DFT results

formula, space group, method, shear elastic modulus [GPa], modulus of elasticity [GPa], Poisson's ratio (μ), mass per unit volume [g/cc], inverse volume compressibility [GPa], A^U
C14H10CoN6O4, "Cc, No. 9", r2SCAN+rVV10, 5.6, 15.5, 0.37, 1.70, 20.0, 1.8
Sr2Ir3AgGa4, P-4m2, r2SCAN, 28.1, 77.6, 0.38, 9.68, 108, 0.85
C4H6CdN8S2, "P21/c, No. 14", r2SCAN+rVV10, 12.2, 31.3, 0.29, 2.46, 24.3, 0.72
Ti3CrC2As2, "P3m1, No. 156", r2SCAN, 107, 264, 0.24, 5.94, 166, 0.55
Y2Pt3InAl4, "P-4m2, No. 115", r2SCAN, 34.4, 94.2, 0.37, 8.57, 121, 0.29
YP5, "P21/m, No. 11", r2SCAN, 46.2, 114, 0.23, 3.30, 67.5, 0.40
Sc2Mn3, Cmce, r2SCAN, 30.9, 78.6, 0.27, 4.62, 57.2, 1.1
Ba2Pt3CuSi4, "P-4m2, No. 115", r2SCAN, 35.4, 92.8, 0.31, 8.80, 73.9, 1.7
CsCl-type CaPd, -, r2SCAN, 22.7, 60.6, 0.33, 5.65, 61.2, 0.27
La2Rh2Bi, "P4/mbm, No. 127", r2SCAN, 22.5, 62.1, 0.38, 9.62, 88.2, 0.72
Sr3PtZn, "P21/m, No. 11", r2SCAN, 11.1, 28.7, 0.30, 5.08, 23.2, 1.8
Ag2Ge3Te4, "C2/m, No. 12", r2SCAN+rVV10, 22.8, 56.3, 0.24, 6.58, 30.7, 3.3